When a neutral bismuth monovacancy in Sc8Bi3AsTe4 in R-3m (32-atom simulation cell, with respect to the elemental phases) is calculated with WC (remark: doubtful: it includes the strain energy of another functional's geometry), the defect formation enthalpy ΔH_f is 2.95 eV.

We ran r²SCAN+SOC on a neutral tin interstitial in Y5SnTe4 in I4/m (30-atom simulation cell, with respect to the elemental phases) (remark: doubtful: it includes the strain energy of another functional's geometry) and found that its defect formation enthalpy ΔH_f is 3.46 eV.

When a neutral Cu interstitial in Cs2PdSeTe in Imm2 (35-atom cell, from the pure elements) is calculated with optB88-vdW (remark: doubtful: it includes the strain energy of another functional's geometry), the defect formation enthalpy ΔH_f is 1.77 eV.

When a neutral scandium monovacancy in Sc2HfIr9 in P4/mmm (24-atom simulation cell, with respect to the elemental phases) is calculated with r²SCAN+D3(BJ), the defect formation enthalpy ΔH_f is 5.28 eV.

We ran HSE06 on a neutral O vacancy in YSiO in R-3m (24-atom cell, from the pure elements) (remark: doubtful: it includes the strain energy of another functional's geometry) and found that its defect formation enthalpy ΔH_f is 6.22 eV.

We ran MACE-MPA-0+D3(BJ) (machine-learned potential) on neutral lithium in an interstitial position in monoclinic Lu2O3 in C2/m (Lu-rich environment, 30 atoms per supercell) and found that its defect formation enthalpy ΔH_f is 0.24 eV.

When a neutral Hf vacancy in ScHf2Fe9 in R-3m (36-atom cell, from the pure elements) is calculated with PET-OMat-S (machine-learned potential), the defect formation enthalpy ΔH_f is 3.70 eV.

We ran BEEF-vdW on neutral hydrogen in an interstitial position in SrAu2In in P6_3/mmc (32-atom simulation cell, with respect to the elemental phases) (remark: doubtful: it includes the strain energy of another functional's geometry) and found that its defect formation enthalpy ΔH_f is 0.27 eV.

We ran r2SCAN on a neutral gallium monovacancy (7-fold site) in BaCoGa4 in Pmma (24-atom simulation cell, with respect to the elemental phases) and found that its defect formation enthalpy ΔH_f is 1.34 eV.

We ran PET-OMAD-S (machine-learned potential) on a neutral Nb vacancy (site 3 of 3) in TiNb2N3 in P-6m2 (48-atom cell, from the pure elements) and found that its defect formation enthalpy ΔH_f is 3.25 eV.

When a neutral scandium monovacancy (14-fold site) in Sc5Ge2Te2 in Cmce (36-atom simulation cell, with respect to the elemental phases) is calculated with LDA (remark: doubtful: it includes the strain energy of another functional's geometry), the defect formation enthalpy ΔH_f is 2.02 eV.

When a neutral magnesium-on-cadmium antisite in MgCd2SnO4 in Amm2 (32-atom simulation cell, with respect to the elemental phases) is calculated with MS1 (remark: doubtful: it includes the strain energy of another functional's geometry), the defect formation enthalpy ΔH_f is -3.25 eV.

When neutral hydrogen in an interstitial position in Y3Sb in P1 (Y-rich environment, 32 atoms per supercell) is calculated with HSE06 (remark: doubtful: it includes the strain energy of another functional's geometry), the defect formation enthalpy ΔH_f is -1.08 eV.

We ran rev-vdW-DF2 on a neutral Se vacancy (site 2 of 4) in Zn2SSe in Cm (32-atom cell, from the pure elements) (remark: doubtful: it includes the strain energy of another functional's geometry) and found that its defect formation enthalpy ΔH_f is 3.11 eV.

We ran MACE-MPA-0 (machine-learned potential) on a neutral titanium-on-indium antisite in Y3In3TiS8 in R-3m (30-atom simulation cell, with respect to the elemental phases) and found that its defect formation enthalpy ΔH_f is 0.84 eV.

When a neutral chromium-on-silver antisite in Ag2Cr3TaS8 in R-3m (28-atom simulation cell, with respect to the elemental phases) is calculated with HSE06 (remark: doubtful: it includes the strain energy of another functional's geometry), the defect formation enthalpy ΔH_f is -0.63 eV.